DFT (PBEsol) gives Zn₅Ga (P6̄m2) (-4.5% axial strain along [11̄00] at fixed cross-section) an average nearest-neighbour interatomic distance of 2.589 Å, a min. Zn–1NN distance of 2.589 Å and a distance from Zn to its farthest first-shell neighbor of 3.019 Å.
HSE06 hybrid DFT gives a freestanding sheet of WMoTe₄ a calculated E_g (direct) of 1.479 eV.
rev-vdW-DF2 predicts that SnGe3Se3Te (Pm) has a unit-cell parameter a of 4.646 Å, a unit-cell parameter b of 4.000 Å, a unit-cell parameter c of 11.16 Å, a mass per unit volume of 5.615 g cm⁻³, an average nearest-neighbour interatomic distance of 2.658 Å and a β (conventional cell) of 90.54 °.
DFT (PBEsol) predicts that Y3ScO6 (R3) has a mass per unit volume of 5.008 g cm⁻³, an average nearest-neighbour interatomic distance of 2.157 Å, a unit-cell parameter a of 5.646 Å, a unit-cell parameter c of 14.69 Å and an avg. NN distance at the Sc site (6 neighbors) of 2.140 Å.
PBE+D3(BJ) predicts that YAl₂N₃ (P3̄m1) has a mass per unit volume of 4.098 g cm⁻³, an average nearest-neighbour interatomic distance of 1.984 Å, a unit-cell parameter a of 3.678 Å, a unit-cell parameter c of 12.79 Å and an avg. NN distance at the Y site (3 neighbors) of 2.125 Å.
DFT-LDA gives ScAlN₂ (R3̄m) an effective mass of electrons of 0.34 m_e.
B3LYP gives HgZnS₂ (R3m) (in the unit cell of HgZnSe₂) a calculated E_g (direct) of 1.467 eV.
DFT (PBE) gives IrCu (P6̄m2) a formation energy per atom of 0.14 eV atom⁻¹.